Relaxed structures from a DFT study of the P vacancy at the P core of the Lomer edge dislocation in InP (F-43m)

They can include metastable forms and reference structures, such as a clean host or a free molecule. Learned potentials proposed many of the starting structures, and made any amorphous part.

The defect in the dipole's cell (In280P279, charge +1), relaxed in r2SCAN:
559
Lattice="20.6708 -20.9767 -2.0937 20.6722 20.9767 2.0832 0 0 16.707" pbc="T T T"
In 20.728 -18.759 0.002
P 22.872 -17.254 -0.005
P 18.75 -17.204 -0.002
In 21.267 -12.768 -0.005
In 25.398 -12.797 -0.006
In 17.213 -12.628 -0.005
In 13.129 -12.423 0.015
P 23.348 -11.258 -0.006
P 27.554 -11.34 -0.007
P 19.289 -11.195 -0.004
P 11.011 -11.095 -0.002
P 15.234 -11.09 0
In 8.946 -6.916 -0.002
In 13.086 -6.914 -0.001
In 17.181 -6.829 -0.003
In 21.192 -6.737 -0.005
In 25.344 -6.733 -0.006
In 29.561 -6.645 -0.007
In 33.791 -6.639 -0.008
P 11.015 -5.534 -0.002
P 6.927 -5.434 -0.002
P 15.104 -5.434 -0.002
P 19.117 -5.226 -0.004
P 23.226 -5.223 -0.006
P 27.398 -5.17 -0.007
P 35.966 -5.16 -0.008
P 31.677 -5.045 -0.008
In 9.648 -1.226 -0.001
In 12.386 -1.226 -0.003
In 1.584 -0.77 0
In 5.729 -0.848 -0.001
In 16.305 -0.845 -0.004
In 20.449 -0.764 -0.005
In 34.709 -0.772 -0.008
In 24.636 -0.738 -0.006
In 38.752 -0.741 -0.009
In 28.97 -0.526 -0.007
In 29.94 2.592 1.908
P 31.619 4.443 2.049
P 20.244 -20.204 2.086
In 23.135 -15.779 2.085
In 19.021 -15.736 2.091
P 25.286 -14.306 2.083
P 21.121 -14.245 2.084
P 17.148 -14.059 2.091
In 23.36 -9.755 2.083
In 27.543 -9.791 2.082
In 11.012 -9.688 2.087
In 15.214 -9.685 2.091
In 19.294 -9.748 2.086
P 8.914 -8.323 2.087
P 13.114 -8.325 2.086
P 17.268 -8.251 2.087
P 25.446 -8.252 2.082
P 21.31 -8.216 2.084
P 29.616 -8.196 2.082
In 11.015 -4.126 2.087
In 7.061 -4.019 2.087
In 14.973 -4.016 2.087
In 18.885 -3.764 2.085
In 22.997 -3.74 2.085
In 27.236 -3.653 2.078
In 36.136 -3.656 2.082
In 31.604 -3.486 2.067
P 9.065 -2.575 2.088
P 12.965 -2.577 2.086
P 5.255 -2.278 2.088
P 16.778 -2.278 2.084
P 20.866 -2.219 2.082
P 25.021 -2.206 2.082
P 38.35 -2.196 2.08
P 29.313 -2.088 2.06
P 34.01 -2.07 2.073
In 8.509 2.01 2.087
In 13.534 2.01 2.085
In 4.224 2.183 2.089
In 17.823 2.185 2.084
In 22.002 2.218 2.083
In 26.091 2.258 2.07
In 37.327 2.251 2.123
P 11.019 3.214 2.086
P 6.463 3.615 2.087
P 15.577 3.616 2.085
P 19.845 3.721 2.084
P 23.977 3.771 2.084
P 27.87 4.009 2.067
P 35.649 4.108 2.085
In 8.942 8.016 2.087
In 13.096 8.015 2.085
In 17.315 8.177 2.084
In 21.45 8.203 2.083
In 25.509 8.314 2.077
In 29.578 8.522 2.068
P 11.019 9.616 2.086
P 15.157 9.637 2.085
P 19.365 9.718 2.084
P 23.436 9.766 2.081
P 27.48 9.871 2.078
In 25.525 14.142 2.083
In 17.358 14.246 2.085
In 21.517 14.233 2.083
P 23.588 15.749 2.083
P 19.479 15.755 2.084
In 33.513 2.991 2.488
In 27.703 5.465 4.139
In 20.718 -18.759 4.176
P 22.868 -17.256 4.172
P 18.741 -17.204 4.176
In 21.267 -12.767 4.173
In 25.398 -12.797 4.172
In 17.212 -12.627 4.186
In 13.119 -12.453 4.169
P 23.348 -11.258 4.171
P 27.554 -11.34 4.17
P 19.288 -11.194 4.176
P 11.013 -11.101 4.171
P 15.22 -11.104 4.171
In 8.945 -6.918 4.177
In 13.085 -6.916 4.174
In 17.181 -6.83 4.177
In 21.193 -6.737 4.172
In 25.347 -6.732 4.17
In 29.569 -6.639 4.168
In 33.79 -6.639 4.163
P 11.014 -5.535 4.175
P 6.927 -5.436 4.176
P 15.103 -5.435 4.175
P 19.117 -5.227 4.174
P 23.228 -5.224 4.173
P 27.402 -5.168 4.167
P 35.964 -5.16 4.167
P 31.684 -5.036 4.159
In 9.65 -1.225 4.176
In 12.388 -1.224 4.174
In 1.583 -0.767 4.179
In 5.73 -0.847 4.176
In 16.312 -0.845 4.172
In 20.465 -0.764 4.17
In 24.671 -0.733 4.168
In 28.942 -0.653 4.168
In 38.732 -0.737 4.176
In 34.479 -0.649 4.178
P 7.936 0.621 4.176
P 14.102 0.62 4.173
P 3.759 0.74 4.177
P 18.282 0.74 4.172
P 22.474 0.771 4.171
P 26.686 0.83 4.165
P 36.711 0.833 4.186
P 32.772 1.319 4.219
P 30.551 1.381 4.154
In 11.02 4.809 4.175
In 6.658 5.107 4.176
In 15.386 5.107 4.173
In 19.584 5.195 4.172
In 23.704 5.234 4.171
In 35.724 5.554 4.203
In 31.663 5.825 4.153
P 8.92 6.451 4.175
P 13.12 6.451 4.174
P 17.429 6.67 4.173
P 21.598 6.729 4.172
P 25.61 6.874 4.161
P 29.567 7.133 4.162
P 33.784 7.119 4.16
In 11.015 11.177 4.174
In 15.162 11.186 4.172
In 19.35 11.219 4.172
In 23.419 11.215 4.168
In 27.495 11.277 4.167
P 17.26 12.728 4.172
P 25.441 12.718 4.169
P 13.088 12.783 4.172
P 21.402 12.755 4.171
In 19.712 17.236 4.173
In 23.823 17.21 4.172
P 21.839 18.759 4.173
In 29.904 2.763 6.245
In 25.509 8.314 6.248
P 20.24 -20.206 6.26
In 23.132 -15.779 6.26
In 19.013 -15.731 6.261
P 25.284 -14.306 6.259
P 21.118 -14.245 6.26
P 17.117 -14.081 6.261
In 23.361 -9.754 6.259
In 27.545 -9.789 6.258
In 11.015 -9.696 6.262
In 15.205 -9.696 6.262
In 19.296 -9.743 6.262
P 8.916 -8.33 6.263
P 13.112 -8.326 6.262
P 17.261 -8.259 6.262
P 25.448 -8.251 6.259
P 21.313 -8.214 6.261
P 29.619 -8.194 6.256
In 11.017 -4.125 6.263
In 7.062 -4.018 6.263
In 14.974 -4.015 6.263
In 18.89 -3.761 6.261
In 23.005 -3.736 6.259
In 27.245 -3.66 6.257
In 36.131 -3.657 6.261
In 31.668 -3.501 6.255
P 9.067 -2.576 6.264
P 12.967 -2.576 6.262
P 5.255 -2.278 6.264
P 16.782 -2.278 6.261
P 20.873 -2.217 6.259
P 25.035 -2.203 6.258
P 38.349 -2.205 6.258
P 29.348 -2.11 6.261
P 34.025 -2.11 6.253
In 8.509 2.01 6.264
In 13.536 2.01 6.261
In 4.222 2.184 6.266
In 17.825 2.184 6.26
In 22.002 2.215 6.259
In 26.091 2.247 6.253
In 37.302 2.265 6.274
In 33.459 2.765 6.3
P 11.02 3.214 6.263
P 6.463 3.615 6.265
P 15.579 3.616 6.262
P 19.847 3.72 6.261
P 23.978 3.767 6.259
P 27.798 4.07 6.256
P 35.575 4.069 6.257
P 31.686 4.475 6.251
In 8.943 8.017 6.263
In 13.096 8.016 6.262
In 17.314 8.178 6.261
In 21.448 8.203 6.26
In 29.576 8.524 6.257
P 11.02 9.617 6.262
P 15.156 9.638 6.261
P 19.364 9.719 6.26
P 23.435 9.766 6.255
P 27.478 9.872 6.256
In 25.526 14.139 6.258
In 17.359 14.248 6.258
In 21.518 14.231 6.26
P 23.59 15.747 6.26
P 19.481 15.754 6.261
In 20.718 -18.759 8.345
P 22.868 -17.256 8.347
P 18.741 -17.204 8.346
In 21.267 -12.767 8.348
In 25.399 -12.796 8.347
In 17.211 -12.629 8.338
P 23.349 -11.258 8.348
P 27.555 -11.339 8.347
P 19.287 -11.196 8.347
In 8.946 -6.919 8.35
In 13.086 -6.915 8.35
In 17.183 -6.829 8.347
In 21.195 -6.735 8.349
In 25.349 -6.732 8.347
In 29.573 -6.643 8.346
In 33.798 -6.643 8.345
P 19.119 -5.226 8.348
P 23.231 -5.221 8.348
P 27.406 -5.17 8.346
P 35.972 -5.169 8.345
P 31.69 -5.046 8.346
In 16.314 -0.845 8.349
In 20.466 -0.764 8.348
In 24.671 -0.734 8.347
In 34.434 -0.65 8.345
In 38.718 -0.733 8.344
In 28.941 -0.644 8.347
P 14.103 0.62 8.35
P 18.283 0.739 8.349
P 22.475 0.77 8.348
P 26.686 0.831 8.347
P 36.696 0.829 8.344
P 30.56 1.38 8.344
P 32.79 1.354 8.349
In 15.386 5.108 8.35
In 19.583 5.195 8.349
In 23.703 5.231 8.348
In 27.682 5.503 8.347
In 35.688 5.514 8.346
In 31.682 5.828 8.347
P 17.428 6.671 8.35
P 21.597 6.728 8.348
P 25.589 6.894 8.347
P 29.578 7.131 8.346
P 33.79 7.132 8.345
In 15.162 11.188 8.348
In 19.349 11.221 8.348
In 23.422 11.21 8.347
In 27.493 11.276 8.347
P 17.26 12.731 8.347
P 25.441 12.718 8.347
P 13.089 12.786 8.347
P 21.405 12.753 8.348
In 23.824 17.209 8.348
P 21.841 18.757 8.349
In 13.119 -12.452 8.354
P 11.013 -11.101 8.354
P 15.22 -11.104 8.352
P 11.015 -5.536 8.351
P 6.929 -5.436 8.351
P 15.104 -5.435 8.35
In 9.651 -1.224 8.352
In 12.389 -1.224 8.351
In 1.58 -0.766 8.353
In 5.73 -0.846 8.352
P 7.936 0.621 8.352
P 3.758 0.739 8.353
In 11.021 4.81 8.351
In 6.657 5.108 8.353
P 8.92 6.451 8.352
P 13.12 6.451 8.351
In 11.018 11.179 8.35
In 19.712 17.236 8.351
P 20.244 -20.204 10.434
In 23.136 -15.779 10.434
In 19.021 -15.736 10.431
P 25.286 -14.306 10.435
P 21.122 -14.245 10.436
P 17.147 -14.06 10.433
In 23.361 -9.755 10.436
In 27.545 -9.789 10.435
In 11.013 -9.688 10.438
In 15.215 -9.684 10.432
In 19.294 -9.748 10.436
P 8.914 -8.324 10.44
P 13.114 -8.325 10.438
P 17.269 -8.251 10.436
P 25.448 -8.251 10.435
P 21.311 -8.216 10.435
P 29.619 -8.194 10.436
In 11.017 -4.126 10.439
In 7.063 -4.018 10.439
In 14.976 -4.016 10.439
In 18.889 -3.762 10.437
In 23.005 -3.736 10.436
In 27.244 -3.661 10.435
In 36.131 -3.657 10.43
In 31.668 -3.501 10.437
P 9.067 -2.575 10.44
P 12.967 -2.578 10.439
P 5.256 -2.278 10.44
P 16.782 -2.278 10.438
P 20.872 -2.218 10.437
P 25.035 -2.203 10.437
P 38.349 -2.205 10.43
P 29.348 -2.111 10.432
P 34.025 -2.11 10.437
In 8.509 2.01 10.441
In 13.536 2.01 10.438
In 4.221 2.184 10.441
In 17.825 2.184 10.437
In 22.001 2.215 10.437
In 26.09 2.247 10.44
In 37.302 2.265 10.415
In 29.903 2.761 10.444
In 33.458 2.767 10.396
P 11.02 3.214 10.439
P 6.463 3.615 10.441
P 15.579 3.616 10.438
P 19.846 3.72 10.437
P 23.977 3.767 10.437
P 27.798 4.069 10.436
P 35.575 4.068 10.435
P 31.683 4.475 10.444
In 8.944 8.018 10.44
In 13.097 8.018 10.438
In 17.314 8.179 10.438
In 21.447 8.205 10.436
In 25.508 8.315 10.445
In 29.576 8.525 10.435
P 11.02 9.619 10.439
P 15.156 9.641 10.438
P 19.363 9.721 10.437
P 23.434 9.767 10.439
P 27.477 9.872 10.438
In 25.527 14.139 10.436
In 17.362 14.244 10.438
In 21.52 14.231 10.437
P 23.591 15.747 10.436
P 19.483 15.751 10.437
In 20.727 -18.76 12.519
P 22.871 -17.255 12.524
P 18.749 -17.205 12.523
In 21.268 -12.768 12.525
In 25.399 -12.797 12.524
In 17.214 -12.629 12.528
In 13.13 -12.423 12.509
P 23.349 -11.258 12.524
P 27.554 -11.34 12.523
P 19.289 -11.195 12.527
P 11.011 -11.095 12.527
P 15.234 -11.09 12.523
In 8.946 -6.917 12.528
In 13.086 -6.914 12.526
In 17.182 -6.83 12.526
In 21.193 -6.738 12.523
In 25.347 -6.732 12.523
In 29.568 -6.639 12.525
In 33.79 -6.639 12.527
P 11.015 -5.535 12.527
P 6.928 -5.434 12.528
P 15.105 -5.434 12.527
P 19.118 -5.227 12.525
P 23.228 -5.224 12.522
P 27.402 -5.168 12.526
P 35.964 -5.161 12.523
P 31.684 -5.037 12.533
In 9.651 -1.224 12.528
In 12.389 -1.226 12.527
In 1.583 -0.767 12.528
In 5.731 -0.847 12.529
In 16.312 -0.845 12.526
In 20.465 -0.765 12.526
In 24.671 -0.733 12.527
In 28.94 -0.657 12.525
In 38.731 -0.737 12.513
In 34.477 -0.649 12.512
P 7.936 0.621 12.529
P 14.102 0.619 12.526
P 3.76 0.739 12.529
P 18.281 0.74 12.526
P 22.473 0.77 12.525
P 26.685 0.83 12.529
P 36.71 0.833 12.503
P 32.771 1.319 12.478
P 30.55 1.376 12.534
In 11.021 4.81 12.527
In 6.658 5.108 12.529
In 15.385 5.108 12.526
In 19.584 5.195 12.525
In 23.703 5.234 12.525
In 35.722 5.552 12.49
In 31.665 5.829 12.541
P 8.921 6.451 12.528
P 13.12 6.452 12.527
P 17.428 6.672 12.525
P 21.598 6.73 12.524
P 25.609 6.874 12.533
P 29.567 7.133 12.53
P 33.785 7.121 12.529
In 11.018 11.179 12.529
In 15.162 11.188 12.528
In 19.349 11.22 12.528
In 23.419 11.215 12.527
In 27.495 11.277 12.527
P 17.26 12.731 12.529
P 25.441 12.718 12.525
P 13.089 12.786 12.53
P 21.402 12.755 12.527
In 19.712 17.236 12.524
In 23.824 17.21 12.524
P 21.84 18.758 12.524
In 27.702 5.466 12.553
In 33.507 2.992 14.209
P 20.247 -20.198 14.614
In 23.134 -15.78 14.613
In 19.018 -15.737 14.614
P 25.285 -14.306 14.612
P 21.119 -14.246 14.614
P 17.134 -14.073 14.615
In 23.36 -9.755 14.612
In 27.543 -9.791 14.612
In 11.017 -9.687 14.616
In 15.212 -9.685 14.615
In 19.296 -9.746 14.615
P 8.915 -8.324 14.617
P 13.115 -8.321 14.616
P 17.268 -8.252 14.615
P 25.446 -8.252 14.612
P 21.312 -8.215 14.613
P 29.616 -8.196 14.611
In 11.016 -4.126 14.616
In 7.061 -4.017 14.616
In 14.973 -4.016 14.616
In 18.886 -3.763 14.614
In 22.996 -3.74 14.611
In 27.235 -3.654 14.615
In 36.135 -3.657 14.608
In 31.604 -3.487 14.624
P 9.066 -2.574 14.616
P 12.966 -2.578 14.616
P 5.254 -2.277 14.617
P 16.779 -2.278 14.615
P 20.867 -2.219 14.615
P 25.021 -2.206 14.613
P 38.349 -2.196 14.609
P 29.313 -2.089 14.634
P 34.01 -2.071 14.618
In 8.508 2.009 14.617
In 13.534 2.01 14.614
In 4.223 2.182 14.617
In 17.822 2.185 14.613
In 22 2.218 14.612
In 26.089 2.257 14.624
In 37.323 2.253 14.566
P 11.018 3.214 14.616
P 6.463 3.615 14.617
P 15.576 3.616 14.614
P 19.844 3.721 14.613
P 23.976 3.771 14.611
P 27.867 4.009 14.624
P 35.644 4.107 14.609
P 31.613 4.446 14.644
In 8.943 8.017 14.617
In 13.097 8.016 14.616
In 17.315 8.177 14.615
In 21.449 8.203 14.614
In 25.51 8.315 14.617
In 29.578 8.522 14.624
P 11.02 9.617 14.616
P 15.157 9.638 14.616
P 19.365 9.718 14.615
P 23.436 9.766 14.614
P 27.48 9.872 14.616
In 25.525 14.142 14.612
In 17.359 14.248 14.619
In 21.517 14.233 14.614
P 23.589 15.749 14.613
P 19.48 15.755 14.615
In 29.937 2.591 14.775
P 7.934 0.621 16.706
P 14.097 0.62 16.703
P 3.758 0.74 16.707
P 18.271 0.741 16.702
P 22.45 0.772 16.701
P 26.629 0.82 16.7
P 36.731 0.873 16.698
P 30.822 1.191 16.695
In 11.02 4.809 16.704
In 6.657 5.107 16.706
In 15.386 5.107 16.703
In 19.587 5.195 16.702
In 23.709 5.234 16.701
In 27.703 5.457 16.699
In 35.689 5.56 16.7
In 31.735 5.852 16.701
P 8.92 6.451 16.705
P 13.12 6.451 16.704
P 17.43 6.67 16.703
P 21.601 6.728 16.702
P 25.617 6.874 16.7
P 29.594 7.105 16.7
P 33.81 7.177 16.699
In 11.015 11.177 16.705
In 15.162 11.186 16.704
In 19.349 11.219 16.703
In 23.419 11.215 16.701
In 27.492 11.282 16.701
P 17.26 12.729 16.705
P 25.439 12.722 16.701
P 13.088 12.783 16.706
P 21.402 12.755 16.702
In 19.712 17.237 16.703
In 23.823 17.21 16.701
P 21.839 18.76 16.701
